Simulation summary

CrAgLiF$_{6}$ (C2) | r²SCAN+U | energy of formation -2.52 eV per atom
Hf$_{2}$CuNaSe$_{5}$ (Cmcm) | r²SCAN+rVV10 | net moment 0.00 μB per atom